Crystal & Symmetry & Method & Remark & Energy of mixing from ScTiPd6 and ScTiNi6 in the P4/mmm structure [meV/atom] \\
\hline
Sc$_2$Ti$_2$Ni$_7$Pd$_5$ & I$\bar{4}$2m & vdW-DF3-opt1 & doubtful: it includes the strain energy of another functional's geometry & 45.61 \\